{"formula": "LiCrVF6", "sg": "P-31c, trigonal", "xc": "hybrid DFT (HSE06)", "calculated band-gap energy [eV]": 2.45}
{"formula": "Sr2Ga2B2O5(BO3)2", "sg": "C2, monoclinic", "xc": "hybrid DFT (HSE06)", "calculated band-gap energy [eV]": 5.91}
{"formula": "WTeSe", "sg": "Pm", "case": "start: r²SCAN", "xc": "GW (G₀W₀@r2SCAN)", "calculated band-gap energy [eV]": 1.34}
{"formula": "Mg7Rh", "sg": "Im-3m", "xc": "DFT (r2SCAN)", "calculated band-gap energy [eV]": 0.00}
{"formula": "La2Pt6Au", "sg": "R-3m", "xc": "DFT (r2SCAN)", "calculated band-gap energy [eV]": 0.00}
{"formula": "Rb2RaSiS4", "sg": "I-42m, tetragonal", "xc": "DD-r2SCANH with spin-orbit coupling", "calculated band-gap energy [eV]": 4.91}
{"formula": "C6H2O2NBr3", "sg": "C2/c, monoclinic", "xc": "r2SCAN+D4", "calculated band-gap energy [eV]": 2.59}
{"formula": "LuP3O9", "sg": "R32, rhombohedral", "xc": "DD-r2SCANH with spin-orbit coupling", "calculated band-gap energy [eV]": 11.06}
{"formula": "BaMn2P2", "sg": "I4/mmm, tetragonal", "xc": "hybrid DFT (HSE06)", "calculated band-gap energy [eV]": 0.98}
{"formula": "ScNbAl2", "sg": "I4/mmm, tetragonal", "xc": "DFT (r2SCAN)", "calculated band-gap energy [eV]": 0.00}
{"formula": "CsLiZnS2", "sg": "I-4m2", "xc": "GW (G₀W₀@r2SCAN)", "calculated band-gap energy [eV]": 4.54}
{"formula": "Cs3BiF6", "sg": "R-3, rhombohedral", "xc": "DFT (r2SCAN)", "calculated band-gap energy [eV]": 5.29}
{"formula": "Be2HCl3", "sg": "P-31m, trigonal", "xc": "hybrid DFT (HSE06)", "calculated band-gap energy [eV]": 7.15}
{"formula": "TlBr", "sg": "P4_2/nmc, tetragonal", "expt.": "TlBr (CsCl type, Pm-3m): band gap = 2.68 eV (indirect)", "xc": "hybrid DFT (HSE06)", "calculated band-gap energy [eV]": 2.81}
{"formula": "Fe2GeS4", "sg": "P-42m, tetragonal", "expt.": "Fe2GeS4 (Pnma): band gap = 1.36 eV (direct)", "xc": "DFT (r2SCAN)", "calculated band-gap energy [eV]": 0.43}
{"formula": "MgMnSi2O6", "sg": "P2_1/c, monoclinic", "xc": "r2SCAN+U", "calculated band-gap energy [eV]": 3.81}
{"formula": "Rb4S3", "sg": "Pmmm, orthorhombic", "xc": "hybrid DFT (HSE06)", "calculated band-gap energy [eV]": 2.48}
{"formula": "Li7Cu2Si", "sg": "Imma, orthorhombic", "xc": "DFT (r2SCAN)", "calculated band-gap energy [eV]": 0.00}
{"formula": "Pb2(C2O4)Cl2", "sg": "C2/m", "xc": "hybrid DFT (HSE06)", "calculated band-gap energy [eV]": 4.14}
{"formula": "Rb5K5Cd3O8", "sg": "Cm, monoclinic", "xc": "DD-r2SCANH with spin-orbit coupling", "calculated band-gap energy [eV]": 3.70}
{"formula": "Tl2SrO4", "sg": "Pnma, orthorhombic", "xc": "hybrid DFT (HSE06)", "calculated band-gap energy [eV]": 1.23}
{"formula": "KNaPdS2", "sg": "Pmmn", "xc": "hybrid DFT (HSE06)", "calculated band-gap energy [eV]": 1.96}
{"formula": "NbS2Br2", "sg": "P-1", "xc": "hybrid DFT (HSE06)", "calculated band-gap energy [eV]": 2.43}
{"formula": "Ba5Ta2O9Cl2", "sg": "P6_3/mmc, hexagonal", "xc": "DD-r2SCANH with spin-orbit coupling", "calculated band-gap energy [eV]": 6.45}